Computed values

Task: estimate the GGA-PBEsol result for the (110) surface of Fr2KAlCl6 (Fm-3m) (7.5 Å film).
Answer: ionization potential 6.20 eV

Q: What does r²SCAN give for the (10-10) surface of Cs2LaAgI6 (P-3m1) (7.2 Å film)?
A: The ionization potential is 5.27 eV.

Q: What does HISS+SOC give for the RuSbAs (010) surface (P21/c) (thickness t = 12.8 Å)?
A: The ionization potential is 5.41 eV.

Q: What does optPBE-vdW give for the BaZn2Bi2 (10-11) surface (P-3m1) (thickness t = 7.2 Å)?
A: The ionization potential is 3.82 eV.

Task: estimate the r²SCAN result for the KNaMoO2F4 (100) surface (P4/nmm) (thickness t = 6.0 Å).
Answer: ionization potential 7.43 eV

Task: estimate the r²SCAN+D4 result for the CsTlF2 (010) surface (C2/m) (thickness t = 8.3 Å).
Answer: ionization potential 5.43 eV

Task: estimate the HSE06@PBE result for a 2D form of WMoSSe3 (P21/m) (2-layer stack).
Answer: ionization potential 5.05 eV

Task: estimate the r²SCAN result for the Li2O (101) surface (P42/mnm) (thickness t = 10.0 Å).
Answer: ionization potential 4.17 eV

Task: estimate the LDA result for a 2D form of InAlSe3 (R3m) (1-layer) (remark: doubtful).
Answer: ionization potential 6.24 eV

Q: What does HSEsol give for the RbK5As2 (11-20) surface (P3m1) (thickness t = 14.4 Å)?
A: The ionization potential is 2.39 eV.

Q: What does HISS give for the KLiCu2Cl4 (001) surface (I222) (thickness t = 16.0 Å)?
A: The ionization potential is 6.81 eV.

Q: What does LDA give for the (110) surface of LiAlSe2 (I-42d) (4.1 Å film)?
A: The ionization potential is 6.45 eV.

Q: What does GGA-PBEsol give for the PbTi2O5 (100) surface (Pmmn) (thickness t = 7.4 Å)?
A: The ionization potential is 5.83 eV.

Q: What does LDA give for the FeSeS (001) surface (P213) (thickness t = 8.3 Å)?
A: The ionization potential is 5.06 eV.

Task: estimate the vdW-DF2 result for the (11-20) surface of Pb3Sn2STe4 (R3m) (4.4 Å film).
Answer: ionization potential 5.01 eV

Task: estimate the r²SCAN+rVV10 result for the Rb3Mn2Br7 (001) surface (I4/mmm) (thickness t = 13.6 Å) (remark: not the ground state).
Answer: ionization potential 4.53 eV

Task: estimate the HISS+SOC result for the In4AlP2Sb3 (010) surface (Imm2) (thickness t = 8.8 Å).
Answer: ionization potential 5.01 eV

Task: estimate the GGA-PBEsol result for the KAuSe (010) surface (Cmcm) (thickness t = 4.1 Å).
Answer: ionization potential 3.90 eV

Task: estimate the sX-LDA result for a thin (010)-oriented layer of Sr2Zn3O5 (film thickness ~8 Å, plane indexed on the ordered lattice).
Answer: ionization potential 5.54 eV

Q: What does r²SCAN+D3(BJ) give for a 2D form of MgMn2O8 (P-3m1) (3-layer stack)?
A: The ionization potential is 8.75 eV.

Q: What does r²SCAN+rVV10 give for a 2D form of WMoO6 (Pm) (1-layer) (remark: doubtful)?
A: The ionization potential is 9.16 eV.

Task: estimate the LDA result for the (100) surface of Mg2C3 (Pnnm) (15.8 Å film).
Answer: ionization potential 4.80 eV

Q: What does r²SCAN give for the (010) surface of ZnSiO3 (Pnc2) (7.2 Å film)?
A: The ionization potential is 6.94 eV.

Task: estimate the HISS result for the (10-10) surface of ScAl5N6 (P31m) (4.8 Å film).
Answer: ionization potential 6.80 eV

Q: What does TM give for the BaZnO2 (010) surface (Pna21) (thickness t = 11.0 Å)?
A: The ionization potential is 3.60 eV.

Task: estimate the vdW-DF3-opt1 result for the K2CuIrH6 (11-20) surface (P-3m1) (thickness t = 5.6 Å).
Answer: ionization potential 3.46 eV

Task: estimate the r²SCAN result for a 2D form of MgSnO2 (Pmm2) (1-layer) (remark: doubtful).
Answer: ionization potential 4.67 eV

Q: What does EV93 give for the (100) surface of SrO2 (Cmcm) (12.9 Å film)?
A: The ionization potential is 3.50 eV.

Task: estimate the HISS result for the GeSi2 (110) surface (I41/amd) (H-passivated thin film, t = 8.3 Å).
Answer: ionization potential 5.64 eV

Task: estimate the r²SCAN+D3(BJ)-ATM result for the GaAl2PSb2 (010) surface (Cm) (thickness t = 4.2 Å).
Answer: ionization potential 5.48 eV

Q: What does r²SCAN give for the BaCaCdSb2 (100) surface (Cmc21) (thickness t = 9.4 Å)?
A: The ionization potential is 3.87 eV.

Q: What does TASK give for As substituting for Se (site 1 of 2) in a sheet of In2SSe2 (1 in 8) (remark: doubtful)?
A: The ionization potential is 5.96 eV.